Within GGA-PBE, LiAgF$_{2}$(1 0 0) in Pmn2$_{1}$ (4.7 Å thin film) is found to have a calculated minimum direct band gap of 2.151 eV.

WGeSi(1 0 0) in P4/nmm (11.4 Å thin film) was studied in GGA-PBE, where its E$_{vac}$ − E$_{F}$ equals 4.77 eV.

Within GGA-PBEsol, CsKH$_{2}$F$_{4}$ in I422 is found to have a directionally averaged hole effective mass (harmonic mean) of 2.916 m_0.

Within r²SCAN, GaAl$_{7}$As$_{4}$Sb$_{4}$ in Cm is found to have a unit cell dimension a of 27.47 angstrom, a unit-cell edge length b of 4.196 angstrom, a lattice constant c of 7.258 angstrom and a β (conventional cell) of 95.02 deg.

Within GGA-PBE, fluorite-type nickel disilicide(1 1 1) (15.6 Å thin film) (remark: doubtful: it includes the strain energy of another functional's geometry) is found to have a specific surface energy of 0.99 J/m².

A neutral vacant Ca site ($\mathrm{Va_{Ca}}$) (site 2 of 2) in Ca$_{3}$PbF$_{8}$ in P4/mmm (24-atom cell, μ$_{i}$ = μ$_{i}$(pure element)) was studied in AM05 (remark: doubtful: it includes the strain energy of another functional's geometry), where its energy of formation equals 11.67 eV.

Within r²SCAN, CoNiAl$_{2}$(0 0 1) in P2$_{1}$ (4.6 Å thin film) is found to have an E$_{vac}$ − E$_{F}$ of 4.41 eV.

dicobalt carbide in Pnnm was studied in DFT-LDA, where its enthalpy of formation equals -0.04 eV/atom. When Co2C (Pnnm) is measured, the formation enthalpy is 4 kcal/mol, or 0.0578 eV/atom (orthorhombic, 298 K).

Within SevenNet-l3i5 (machine-learned potential), a neutral vacant P site ($\mathrm{Va_{P}}$) in a sheet of MoPBr (36-atom cell, μ$_{i}$ = μ$_{i}$(pure element)) is found to have an energy of formation of 2.27 eV.

CdGa$_{2}$ in P-3m1 was studied in GGA-PBE, where its unit cell dimension a equals 3.177 angstrom and its lattice constant c equals 6.978 angstrom.

Hg$_{6}$SeTe$_{5}$(0 1 0) in Cm (13.7 Å thin film) was studied in PBE+D3, where its electron affinity (EA) equals 4.49 eV.

Within HSE06@PBE, a 2D form of aluminum chloride in C2/m (N = 3 layers) is found to have an ionization potential (IP) of 8.77 eV.

A neutral vacant Si site ($\mathrm{Va_{Si}}$) (site 3 of 8) in GeSi$_{2}$ in Cm (Si-rich environment, 24 atoms per supercell) was studied in r²SCAN (remark: doubtful), where its energy of formation equals 2.80 eV.

Within HSEsol, a neutral vacant Se site ($\mathrm{Va_{Se}}$) in Hf$_{2}$S$_{3}$Se in P3m1 (cell size N$_{atoms}$ = 24) (remark: doubtful: the moment doesn't fit the electron count, so bands are partly filled on this k-mesh) is found to have a calculated widest band gap in the vicinity of the Fermi level of 0.523 eV, a calculated HOMO-LUMO energy gap ΔE$_{HL}$ of 0.000 eV, a total spin magnetic moment of the cell of 1.5 μ_B and a largest local magnetic moment (spin contribution) of 0.203 μ_B.

A 2D form of vanadium disulfide in P-3m1 (N = 4 layers) was studied in PBE+D3(BJ), where its N(E) within ~0.2 eV of E$_{F}$ equals 0.685 states/eV per atom.

Within PET-OMat-S (machine-learned potential), the (0 0 1) surface of stishovite (silica) (12.1 Å thin film) is found to have a specific surface energy of 2.54 J/m². When SiO2 (phase not stated) is measured, the mean surface energy is 0.307 J/m² (silica).